Computed values

1. Dy5Ga3 (space group I4/mcm): DFT (r2SCAN) Dy 5d projected DOS at the Fermi level (states/eV per Dy atom) 0.87, Ga 4s projected DOS at the Fermi level (states/eV per Ga atom) 0.023, Ga 4p projected DOS at the Fermi level (states/eV per Ga atom) 0.31